First-principles data

Q: What does PET-OMat-S+D3(BJ) (machine-learned potential) give for AlIrRuTi (P4mm, tetragonal) (at 6 GPa)?
A: The lowest optical phonon at the zone centre (negative if imaginary) is 153.7 cm⁻¹.